Calculated properties

With r2SCAN, we obtain for tetragonal Hf4Ru5Al in P4/mmm, tetragonal a minimum ruthenium–aluminum bond distance d_min of 2.69 Å and a minimum hafnium–ruthenium bond distance d_min of 2.74 Å.